Simulation summary

GaGe₂Ni₂ (#59), (100) face, film thickness 6.0 Å by HSE06 → density of states within about 0.2 eV of the Fermi energy 0.323 states/eV per atom
CrCu₂Se₄ (#111), 2D sheet, 2-layer by r²SCAN-L → E_vac − E_VBM 4.98 eV
SnSiGe2Se8 (C2) by r2SCAN → K_0 19 GPa
ordered VPtS₁.₅Se₂.₅ (#1) by B1WC → calculated widest gap in the density of states around E_F 0.740 eV, calculated energy gap between occupied and unoccupied states 0.740 eV, largest atomic spin magnetic moment 1.240 Bohr magnetons
CV₃ (#62) by HSE06 → density of states within about 0.4 eV of the Fermi energy 0.536 states/eV per atom
Ag2Ga2SSe3 (C2), In substituting for Ga, 1 in 8 by PBEsol → calculated widest gap in the density of states around E_F 0.370 eV, calculated energy gap between occupied and unoccupied states 0.370 eV
Sc5Ru4Au (P4/mmm), (110) surface, 4.5 Å film by r2SCAN (remark: doubtful) → density of states within about 0.2 eV of the Fermi energy 0.647 states/eV per atom
Fe2GaSi (P4/mmm), In substituting for Si, 1 in 8 by BEEF-vdW (remark: doubtful) → total spin moment m_s of the cell 3.461 Bohr magnetons
Mn₄Te₄Ti (#87) by PBEsol (remark: doubtful) → density of states within about 0.4 eV of the Fermi energy 0.818 states/eV per atom, spin polarisation of the electronic states near the Fermi level -8.01 %, largest atomic spin magnetic moment 2.608 Bohr magnetons, ΔH_mix relative to Ti₅Te₄ (I4/m) and Mn₅Te₄ (I4/m) 3.837 meV/atom
CrOCl (Pmmn) by LDA+U → largest atomic spin magnetic moment 2.907 Bohr magnetons
CaH₆LuNa (#174), neutral missing hydrogen atom (v(H)) (10-fold site), supercell of 27 atoms by TASK → total spin moment m_s of the cell 1 Bohr magnetons, largest atomic spin magnetic moment 0.145 Bohr magnetons
ZrRhCuIn (F-43m), (110) surface, 4.5 Å film by WC → work function φ 3.72 eV
CoMn₄Te₆ (#148) by PBEsol → Poisson's ratio (Hill) 0.223, longitudinal wave velocity of the polycrystalline aggregate 3.562 km s⁻¹, transverse elastic wave velocity in the polycrystal 2.127 km s⁻¹, θ_D^el 257.1 K
Ta5Mo2 (C2/m) by HSE06 (remark: doubtful: it includes the strain energy of another functional's geometry) → formation enthalpy -0.16 eV atom⁻¹
Ge₂Mo₃SiTi₃ (#189), (101̄0) face, film thickness 18.1 Å by LDA (remark: doubtful: it includes the strain energy of another functional's geometry) → γ_surf 2.38 J/m^2
O₈Sc₂V₃ (#12), (100) face, film thickness 9.9 Å by r²SCAN+rVV10 → total magnetic moment per atom 0.38 μ_B/atom
LiMgPtSb (#216) by r²SCAN+rVV10 (remark: doubtful: it includes the strain energy of another functional's geometry) → formation enthalpy -0.66 eV atom⁻¹
ordered Ga₀.₅Al₁.₅BP₃ (#5), neutral aluminum-on-phosphorus antisite defect (Al(P)) (next to 2 Al and 2 B), 36-atom simulation cell, with respect to the elemental phases by PBEsol → E_f 2.21 eV
Mo₄Nb₃ (#148), substitutional tantalum impurity at the niobium site (Ta(Nb)), 16.7% Ta doping by r2SCAN → unit-cell edge length a 12.00 Å, cell parameter along the c axis 5.561 Å, ⟨d⟩ from the doped site to its 8 NNs 2.783 Å, volumetric strain based on volume per atom -0.042 %
Co₂Rh₃Ru (#156), (112̄0) face, film thickness 4.0 Å by HISS (remark: doubtful: it includes the strain energy of another functional's geometry) → γ_surf 2.01 J/m^2
Ca₂MgNZn (#123) by HSE06 → calculated E_g 0.00 eV
ordered In₀.₈Ga₀.₂Te₀.₈Se₀.₂ (#44), neutral indium-on-tellurium antisite defect (In(Te)) (site 2 of 4), 30-atom simulation cell, with respect to the elemental phases by PET-OMat-S (machine-learned potential) → E_f 0.67 eV
ordered K₂.₅Rb₁.₅ThSe₄ (#1) by HSE06 → ΔH_mix relative to K₄ThSe₄ (C2/m) and Rb₄ThSe₄ (C2/m) 3.568 meV/atom
HfTaIr6 (Fm-3m) by PET-MAD-S 1.6 (machine-learned potential) → formation enthalpy -0.80 eV atom⁻¹
Co₂NiRu₃ (#156), (112̄0) face, film thickness 7.9 Å by r2SCAN (remark: doubtful) → work function φ 4.31 eV
ordered ZnSe₀.₅Te₀.₅ (#156), substitutional indium impurity at the zinc site (In(Zn)) (next to 1 Se and 3 Te), substituted fraction x = 1/18 by HSE06 → calculated widest gap in the density of states around E_F 1.353 eV, calculated energy gap between occupied and unoccupied states 0.000 eV [experiment: undoped ZnSe0.5Te0.5 (alloy, F-43m): band gap 2.12 eV]
Al₃LaO₆ (#15), (001) face, film thickness 5.4 Å by r2SCAN → electron affinity (EA) 1.44 eV
Mo₃NS₅Se₆Ta₃, 2D sheet, pair in the close arrangement by r2SCAN (remark: doubtful: the reference from which the result counts may be unsound) → pair association energy (negative favors association) -0.768 eV
Ta₁₃W₃ (#38), neutral missing tantalum atom (v(Ta)) (site 2 of 7), 32-atom host supercell, Ta-rich regime by N12 (remark: doubtful: it includes the strain energy of another functional's geometry) → E_f 3.54 eV
Cs3RbSc4S8 (R3m) by WC (remark: doubtful) → direction-averaged hole mass m_h (harmonic mean) 0.562 m_e
Ga₂MgY₂ (#127), neutral yttrium-on-gallium antisite defect (Y(Ga)), supercell of 30 atoms by HSE06 → density of states within about 0.4 eV of the Fermi energy 0.493 states/eV per atom
Ti5VGa6 (Immm), (001) surface, 5.8 Å film by PET-OMat-S (machine-learned potential) → γ_surf 1.34 J/m^2